r²SCAN+rVV10 predicts that TiSi in Cmmm, #65 has a density of states within about 0.2 eV of the Fermi energy of 0.508 states/eV per atom.